DFT results

With r²SCAN, we obtain for the (111) surface of GaAl3 in Pm-3m a surface energy σ of 0.8 J/m2.
With an optimally tuned hybrid with spin-orbit coupling, we obtain for rubidium telluride (Rb2Te3) in Pnma a calculated electronic band gap of 1.8 eV.
With r²SCAN, we obtain for Cu2MnTe3 in Pmmn a mean atomic volume of 26 Å³ per atom.
With r2SCAN+rVV10, we obtain for ordered Mg0.5Zn0.5S in Pmn21 a bulk modulus B of 70 GPa.